compound & symmetry & system & method & remark & result \\
\hline
substitutional Zn at a lattice site 4.6 Å below the stepped Ir(211) surface & - & - & BEEF-vdW on rescaled rev-vdW-DF2 geometries & the same calculation in rev-vdW-DF2 missed its lab check on pure metals & substitution energy of Zn for Ir relative to bulk Zn and bulk Ir 0.08 eV \\
ordered Hf₀.₅Zr₀.₅O₂ & Pc, monoclinic & N at the O position (N(O)), ferroelectric orthorhombic phase with alternating (001) planes of Hf and Zr, q = +1, at the O site neighboring 2 Hf at 2.04–2.13 Å and 1 Zr at 2.17 Å & r2SCAN & - & Q_O (Bader, single atom at r = 2.9 Å from the defect centre) -1.32 e; Q_Zr (Bader, single atom at r = 2.9 Å from the defect centre) 2.67 e; average net Bader charge of 3 oxygen atoms at a distance of 3.1 Å from the defect centre -1.33 e; Q_O (Bader, single atom at r = 3.2 Å from the defect centre) -1.34 e; Q_O (Bader, single atom at r = 3.3 Å from the defect centre) -1.33 e; Q_O (Bader, single atom at r = 3.7 Å from the defect centre) -1.35 e \\
the reaction SiC* → C* + Si* on Si-terminated tetragonal MoSi2(112) & - & - & rev-vdW-DF2 & not checked against measurements; the surface itself rearranges & energy of reaction with all species adsorbed separately 0.76 eV \\
Mn at the (112̄2)[11̄00] symmetric tilt grain boundary in hcp Ru & - & substitutional at Ru site, 1.06 solute atoms/nm² & PBEsol + Landauer transport & the same calculation in r2SCAN missed its lab check on pure metals' clean boundaries; the functionals differ widely on the added resistance; what a magnetic solute adds depends strongly on the functional; may not be converged & increase in resistance-area product over the clean boundary 0.036 fΩ m²; specific resistance 0.429 fΩ m²; mean electron reflection probability 41.8 %; conductance per area from the Landauer formula 0.9736 ×10¹⁵ S/m² \\
aqueous-phase [RuO₂F(OH)₂]− & - & singlet, trigonal-bipyramidal structure & ωB97M-V/SMD//B3LYP-D4 with no outer waters & a closed shell was kept, though an open one is lower & bond order between ruthenium and fluorine from Wiberg analysis 0.30; WBI(Ru–O_oxo) 1.46; smallest WBI between Ru and coordinated OH⁻ 0.59; max. WBI(Ru–OH) 0.68 \\
B in place of one Ta atom 1.2 Å below the Si-terminated TaSi2(10-12) surface & - & B relaxes off the site & rev-vdW-DF2 & this method missed its lab check on pure metals; metastable, as the impurity lies over 1 eV lower away from the site & ΔE_sub (B from BH₃(g) − 3/2 H₂(g), Ta to Ta(s)) 2.28 eV \\
bare Rh(111) & - & etch step HBr(g) → Br (on 3 Rh) + H (on 3 Rh) (HBr breaking its H-Br bond), 0.99 nm² cell & rev-vdW-DF2//r²SCAN+rVV10 & not checked against measurements; its electronic state is in doubt; r2SCAN+rVV10's magnetism here may be an artefact & ΔE from the separated reactants to the product -2.22 eV \\
the gas-phase dissociative ionization e⁻ + Ge(O)Me → GeMe + O⁺ + 2 e⁻ & - & - & r²SCAN-D4//ωB97X-D3(BJ) & not checked against measurements & thermochemical threshold Eth(0 K) 18.57 eV \\
gaseous tfac & - & name: the neutral radical of the trifluoroacetylacetonato ligand & PBE0-D3(BJ)//ωB97X-D3(BJ) & not checked against measurements & vertical ionisation energy (VIE) 10.11 eV; ionization energy (adiabatic, cation rearranged) 8.91 eV; electron affinity (vertical) 3.12 eV; vertical detachment energy of the anion 3.66 eV \\
an adlayer of vtms on Al-terminated θ-CuAl2(001) & - & 1.83 nm² cell, vtms: vinyltrimethylsilane, SiC5H12 & r²SCAN+rVV10//rev-vdW-DF2 & not checked against measurements; the surface itself rearranges; a forced packing, past saturation & mean adsorption energy per adsorbate at 3.3 per nm² (negative values mean binding) -1.35 eV; mean adsorption energy per adsorbate at 3.8 per nm² (negative values mean binding) -0.90 eV; mean adsorption energy per adsorbate at 4.4 per nm² (negative values mean binding) -0.26 eV \\
bare RuAl (110) substrate & - & O atom (bonded to H and C, and to Ru of the surface) of intact adsorbed HCOOH, coverage = 1.00/nm2 & r²SCAN ΔSCF on r²SCAN+rVV10 geometries & its lab check passed, but had no case like this; at best metastable, as a reacted form is lower & Fermi-referenced O 1s XPS binding energy calibrated to a single measured peak 533.32 eV \\
hydrogenated amorphous silicon carbide (SiC:H) with 42% H (modelled as Si40C44H60) & - & reaction Si-C + HF → Si-F + H-C of one molecule with one Si-C bond, at one 1.9 Å bond picked for a low transition state, with the attacked Si bonded to 4 C, and the leaving C to 4 Si at angles of 84°, 104° and 136° to the bond & PBE0-D3(BJ) on r²SCAN+rVV10 geometries & the glass is a bond-switching model & calculated supercell bandgap at the Γ point prior to insertion of the molecule 4.57 eV; calculated Eg (supercell, Γ, pre-reaction complex) 4.57 eV; calculated Γ-point band gap of the cell at the transition state 4.52 eV; calculated Γ-point electronic gap of the cell in the reaction's final state 4.60 eV \\
wurtzite AlN with Ca on 4.17% of the cation sites and Zr on 4.17% of the cation sites & - & stress-free, one quasi-random Al44Ca2Zr2N48 cell & r²SCAN+rVV10 & this method missed its lab check & electronic dielectric constant in the basal plane 4.43; ε∞ (E ∥ c) 4.63 \\
amorphous mixed oxide of indium, gallium and zinc in the atomic proportions 2:2:1 & - & O atom (of a hydroxyl; neighbours Ga at 1.90 Å (which has 4 O), In at 2.26 Å (5 O); H at 0.975 Å; 0.97 Å from the defect) at interstitial H (charge -1; as a hydroxyl; nearest metals Ga at 2.3 Å, Ga at 2.8 Å, In at 2.9 Å, Zn at 2.9 Å and In at 3.3 Å) & r2SCAN & not checked against measurements; a learned potential made the glass; metals trap two of the electrons, and in HSE06 such forms are almost never as stable as charge +1; includes a lasting rearrangement of the glass; without the cell's charged background, about 0.2 eV higher per unit of positive charge; with the core hole its sign may differ & initial-state O 1s binding energy relative to the average for oxygen in the defect-free film 0.31 eV; O 1s binding energy shift in the initial-state approximation, relative to the same atom without the defect 1.10 eV \\
amorphous In-Ga-Zn oxide (In:Ga:Zn = 2:1:1) & - & O atom (bonded to 2 In and 2 Zn; 2.43 Å from the defect) at interstitial H (charge -1; as H on metal; nearest metals Zn at 1.7 Å, In at 2.0 Å, Ga at 2.7 Å, In at 3.2 Å and In at 3.3 Å) & r2SCAN & such values missed their lab check; a learned potential made the glass; usually not the lowest form at this charge & C_Q (e²qQ/h) of ¹⁷O -3.08 MHz; electric-field-gradient (EFG) asymmetry η 0.45 \\
bare Cu(111) & - & isopropoxodimethylaluminium adsorbed on a full inhibitor layer of butanethiol (bound by BuSH → C4H9S* + ½ H2; 6.1 per nm²), 1.48 nm² cell, gas at 10 Pa & transition-state theory on r²SCAN+rVV10 & not checked against measurements; with estimated vibrations & log10 of the fractional coverage of physisorbed or chemisorbed intact molecules in equilibrium with the gas at 250 °C, not counting reactions -10.7 \\